Simulation summary

Formula  Space group  Method  Result  experiment
NiAs-type LaI  -  DFT (r2SCAN)  density 6.58 g/cm^3; energy relative to competing phases -7 meV atom⁻¹; E_coh per atom 3.85 eV/atom; density of states at the Fermi level 0.45 per eV per atom  -
hexagonal Be3NiCoTi  P-6m2  DFT (r2SCAN)  density 5.20 g/cm^3; energy relative to competing phases 66 meV atom⁻¹; E_coh per atom 4.56 eV/atom; density of states at the Fermi level 0.50 per eV per atom  -
tetragonal ZnPtC4N4  I4/mmm  DFT (r2SCAN)  density 3.36 g/cm^3; E_coh per atom 5.50 eV/atom  -
tetragonal Bi2TeO4Br2  I4/mmm  r2SCAN+rVV10  density 7.84 g/cm^3; energy relative to competing phases 145 meV atom⁻¹; E_coh per atom 3.53 eV/atom  -
LaCBr  C2/m  r2SCAN+rVV10  density 5.07 g/cm^3; energy relative to competing phases 24 meV atom⁻¹; E_coh per atom 5.79 eV/atom; density of states at the Fermi level 0.38 per eV per atom  -
monoclinic PbO  P2_1/c  r2SCAN+rVV10  density 9.53 g/cm^3; energy relative to competing phases 46 meV atom⁻¹; E_coh per atom 4.20 eV/atom  PbO (phase not stated): density 9.5 g/cm³ (given as relative density), cohesive energy 661.5 kJ/mol (298 K)
orthorhombic WOBr3  Immm  DFT (r2SCAN)  density 5.42 g/cm^3; energy relative to competing phases -9 meV atom⁻¹; E_coh per atom 4.05 eV/atom  WOBr3 (phase not stated): density 5.87 g/cm³
Na2LiAlF6  R-3  DFT (r2SCAN)  density 3.09 g/cm^3; energy relative to competing phases 8 meV atom⁻¹; E_coh per atom 4.69 eV/atom  -